Simulation summary

r²SCAN run on monoclinic Au7InO4 [C2/m] (remark: doubtful) finished: hole mass (harmonic mean over directions) = 1.056 m_e
LDA run on InGa7Te3Se5 [P3m1], +1.12% shear strain between [11-20] and [0001] finished: computed band gap = 0.20 eV
LDA run on w-BN [P63mc], -1.2% uniaxial strain along [1-100] finished: hole mass (harmonic mean over directions) = 0.695 m_e, energy relative to the unstrained cell = 2.512 meV/atom, uniaxial stress, positive in tension = -11.70 GPa
r²SCAN run on cubic NbWSrTlO6 [F-43m] finished: density of states within about 0.2 eV of the Fermi level = 0.246 states/eV per atom